Simulation summary

When orthorhombic Ga2Te5 (space group Cmc2_1) is calculated with rVV10, the ΔH_f is -0.21 eV/atom.
We ran PBEsol on orthorhombic Y2Ir2In (space group Immm) and found that its ΔH_f is -0.74 eV/atom.
We ran PBEsol on tetragonal AgHg2InSe4 (space group I-42m) and found that its ΔH_f is -0.29 eV/atom.
We ran TM on tetragonal Ag2CdTiTe4 (space group I-42m) and found that its ΔH_f is -0.19 eV/atom.
When TiWGe (space group P-62m) is calculated with revTPSS (remark: doubtful: it includes the strain energy of another functional's geometry), the ΔH_f is -0.36 eV/atom.
When monoclinic BeZnTe2 (space group Cm) is calculated with PET-OMAD-S (machine-learned potential), the ΔH_f is -0.37 eV/atom.
We ran PET-MAD-S 1.6+D3(BJ) (machine-learned potential) on rhombohedral CdZn4S4Te (space group R3m) and found that its ΔH_f is -0.86 eV/atom.
When tetragonal SnGeTe (space group P4/nmm) is calculated with MACE-MPA-0 (machine-learned potential), the ΔH_f is 0.05 eV/atom.